Computed values

vdW-DF2 run on BiSbAsP in P1 (remark: doubtful: it includes the strain energy of another functional's geometry) finished: energy of mixing ΔE_mix (reference states: BiSbAs2 and BiSbP2, both in space group Pm) = 2.106 meV per atom
DFT-HSE06 run on Bi2Sb2As3P in Cm (remark: doubtful: it includes the strain energy of another functional's geometry) finished: energy of mixing ΔE_mix (reference states: BiSbAs2 and BiSbP2, both in space group Pm) = 4.912 meV per atom